First-principles data

| formula | symmetry | functional | elastic constant C33 [GPa] | elastic constant C44 [GPa] | Poisson's ratio (Hill average) |
|---|---|---|---|---|---|
| Hf4AlC3 | No. 194 | HSE06 hybrid DFT | 333.3 | 143.2 | 0.174 |
| YRu2Zn2C | No. 123 | HSE06 hybrid DFT | 241.6 | 65.92 | 0.267 |